Formula & System & Functional & Shortest nonbonded distance from H of the adsorbed species to Cl of the substrate surface [Å] \\
\hline
SiMe4 adsorbed on Si(111), with one Cl on each top Si atom & molecularly adsorbed at 0.87 per nm² & r2SCAN+rVV10 & 2.92 \\